When Ca4Nb4O11N in Pm (non-spin-polarized) is calculated with r2SCAN meta-GGA, the density is 4.90 g/cm^3, the cohesive energy (E_coh) is 6.45 eV per atom and the density of states at the Fermi level is 0.292 per eV per atom.